Calculated properties

Formula; Symmetry; Case; Functional; Result
Ni₂MgGe; Fm-3m, No. 225; -; DFT-PBEsol; K_0 144 GPa
HfSiC₂; P3m1, No. 156; -; hybrid DFT (HSE06); calculated minimum direct energy gap 2.030 eV
Cu₂NiF₆; P4₂/mnm, No. 136; -; DFT (r2SCAN); max. atomic spin moment m_s 1.730 Bohr magnetons
KRbAu₂; Fm-3m, No. 225; -; DFT-PBE; E_f -0.28 eV atom⁻¹
Hf₂ZrO₆; I4/mmm, No. 139; P = 8 GPa; PET-OMat-S+D3(BJ) (machine-learned potential); volume 10.5 Å³ per atom
Sc₂F₃Cl₃; P-6m2, No. 187; in the unit cell of Lu₂F₃Cl₃; DFT-PBEsol; m_e* 1.57 m₀
CoNiSi4; R-3m; +4.5% uniaxial strain along [0001]; MACE-MPA-0 (machine-learned potential); volume 13.4 Å³ per atom
Y₂LuScO₆; R3, No. 146; R3 ordered phase, 54% dissimilar pairs; DFT-PBE; E − E(R3 order, 100% unlike pairs) 4.961 meV/atom
Y₃ScMg₄; Im-3m, No. 229; -; DFT-PBE; E_f -0.08 eV atom⁻¹
Pt₄GeSn; P-6m2, No. 187; -; DFT-PBE; density of states within about 0.2 eV of the Fermi energy 0.525 states/eV per atom
GeSi₃; R3m, No. 160; biaxially strained by +1.2% in the (0001) plane; PBE0; calculated VBM–CBM gap 1.68 eV
TaRuSb; F-43m; -; r2SCAN+SOC; volume 19.4 Å³ per atom